Calculated properties

Q: What does r2SCAN molecular dynamics give for the recoil ejection of Cu from the surface of initially clean Cu(111) surface with H at a coverage of 6.1 × 10¹⁴ cm⁻² (kick along the outward normal to the Cu atom, which has 9 Cu-Cu and 2 Cu-H bonds to the surface and lies 0.94 Å below the highest atom, 0.66 nm² cell at 0 K, one trajectory after a recoil of 5.279 eV, the departing fragment being the kicked atoms with any ligands that hung on them, less any that have broken away)?
A: The surface-ward force on the departing fragment at 134.28 fs is -1.20 eV/Å and the surface-ward force on the departing fragment at 181.59 fs is 1.07 eV/Å.

Q: What does HSE06 give for a Mg–N defect pair (Mg_Zr–N_O) in monoclinic zirconium oxide (charge 0, spin 1/2, on the O site with 3 Zr at a mean 2.09 Å, about C1 symmetry, nucleus: O with 3 Zr at 2.15 to 2.22 Å and 1 Mg at 2.28 Å, 2.68 Å from the atom with the most spin) (remark: the sign means little, as η is near 1)?
A: The oxygen-17 quadrupole coupling constant (QCC) is 0.87 MHz and the EFG asymmetry parameter η is 0.98.

Task: estimate the HSE06 ΔSCF on r2SCAN+rVV10 geometries result for a Cl atom (bonded to Si of the surface) of reacted SiCl4 (split into Cl3Si (on Si) and Cl (on Si)) on bare silicon (111) in the adatom and rest-atom (2×2) reconstruction (0.65 nm⁻² coverage) (remark: not checked against measurements; the real surface's full reconstruction is left out; other products may be lower).
Answer: chemical shift ΔE_b of the chlorine 2p3/2 binding energy relative to chlorine bonded to silicon in SiCl4 vapour -3.10 eV

Q: What does CCSD(T) with measured sublimation enthalpies give for the reaction Ni(tmeda)Cl2(g) + 2 Zn(C2H5)2(g) → Ni(s) + 2 Zn(C2H5)Cl(g) + 3/2 C2H4(g) + 1/2 C2H6(g) + 2 C2H2(g) + 2 HCN(g) + 11/2 H2(g) (tmeda: tetramethylethylenediamine)?
A: The reaction enthalpy at 298 K is 7.95 eV.